{"compound": "Gd₃SnC", "space_group": "Pm-3m, cubic", "method": "HSE06", "electronic DOS in a window of about ±0.2 eV centered on the Fermi energy [states/eV per atom]": 0.255, "spin polarization near EF [%]": 42.04, "maximum spin magnetic moment on a single atom [μB]": 6.984}